First-principles data

At the r2SCAN+SOC level, intermetallic Sc6Cu4AlIn (I4/mmm, #139) shows a mixing energy relative to Sc3Cu2Al and Sc3Cu2In in the P4/mmm structure of 6.153 meV/atom.